Calculated properties

With DFT-LDA, we obtain for wurtzite GaN with Lu on 25% of the cation sites (stress-free, one quasi-random Ga36Lu12N48 cell, lowest unconstrained path found for polarization reversal in 48 formula units) (remark: not checked against measurements) a ferroelectric switching barrier of 88.9 meV per formula unit.